Simulation summary

SrCo₂O₃ [Cmmm] / DFT (PBEsol) / calculated band gap 0.00 eV
MoCo₄Rh₂Ga [P4/mmm] / hybrid DFT (HSE06) / calculated band gap 0.00 eV
Ca2SSe [R-3m], +1.5% uniaxial strain along [0001] / hybrid DFT (HSE06) / calculated band gap 3.09 eV
Hg₂SnSiP₄ [I4̄] / r2SCANh / calculated band gap 1.33 eV
AlBN₂ [P3m1], +1% biaxial strain parallel to (0001) / HSEsol / calculated band gap 5.58 eV
Sr₄SbBiO [I4mm], cell parameters taken from Ba₄SbBiO / hybrid DFT (HSE06) / calculated band gap 1.16 eV
Ba2Ca3Ge [R-3m] / hybrid DFT (HSE06) / calculated band gap 0.00 eV
CuCN (cuprous cyanide) [P6mm], cell parameters taken from AuCN / DFT (r2SCAN) / calculated band gap 1.86 eV
MoWCo6 [Cmmm] / PBEsol+SOC / calculated band gap 0.00 eV
Mo₂Ru₄RhAl [R3̄m] / r2SCAN+SOC / calculated band gap 0.00 eV
indium orthovanadate-V / DFT (r2SCAN) / calculated band gap 1.98 eV
Cs₂PdH₂ [I4/mmm] / sX-LDA / calculated band gap 1.80 eV